First-principles data

| crystal | system | theory | remark | calculated change in the band gap on doping (between the host-like band edges) [eV] |
|---|---|---|---|---|
| In2O3:Se (Ia-3, [Se] = 9.5×10²⁰ cm⁻³, 3.12% of In sites) | ordered neutral dopants, site CN = 6 (O neighbors), undoped-host lattice (r2SCAN), site sym. 1, w/o SOC | TASK on r²SCAN geometries | the same calculation in HSE06 missed its lab check; another form is close in energy, and other methods may prefer it | 0.093 |